When Lu on Hf's site in monoclinic HfO2 [P21/c] (net spin 2 μB at charge +1 and 1 μB at charge 0) is calculated with HISS (remark: the same atoms are lower as another defect), the mass-weighted displacement ΔQ between the charge states (+1/0) is 3.37 amu^½ Å and the largest displacement of an atom between the charge states (+1/0) is 0.17 Å.